MACE-MPA-0 (machine-learned potential) predicts that an ultrathin sheet of Ge2S2TeSe (both in-plane lattice constants changed by +0.8%) has a strain energy Es of 1.354 meV per atom and an average in-plane stress (tensile positive) of 0.742 N/m.

MACE-MPA-0 (machine-learned potential) predicts that δ2-molybdenum mononitride (uniaxial [1-100] strain of +2%, laterally clamped) has a strain energy Es of 7.669 meV per atom and a tension-positive uniaxial stress of 11.93 GPa.

PET-OMat-S (machine-learned potential) predicts that AuCuPb4Sn4 in C2 (-1% biaxial strain in the (001) plane) has a strain energy Es of 1.071 meV per atom and a mean biaxial stress (tension positive) of -0.631 GPa.

r²SCAN gives InAl2GaO6 in R3 ((0001) biaxial strain, ε = +3%) a strain energy Es of 26.64 meV per atom and a mean biaxial stress (tension positive) of 14.16 GPa.

PBEsol predicts that gallium sesquioxide in R-3 (uniaxial [0001] strain of +2.4%, laterally clamped) has a strain energy Es of 4.448 meV per atom and a tension-positive uniaxial stress of 5.793 GPa.

PET-OMat-S (machine-learned potential) predicts that CdMg3Sn2O8 in Imm2 (+0.75% shear, axes [010] and [100]) has a strain energy Es of 0.090 meV per atom and a shearing stress of 0.299 GPa.

PBE+D4 gives In5As4Sb in I-4m2 (+0.75% shear, axes [100] and [001]) a strain energy Es of 0.146 meV per atom and a shearing stress of 0.232 GPa.

PET-OMat-S (machine-learned potential) predicts that an ultrathin sheet of indium(II) telluride (both in-plane lattice constants changed by +1%) has a strain energy Es of 1.344 meV per atom and an average in-plane stress (tensile positive) of 0.500 N/m.